DFT results

## SnSiS2Te2 [P21]
HSE06+D3(BJ) results
energy of mixing from SiSTe and SnSTe in the P21/c structure: 2.628 meV/atom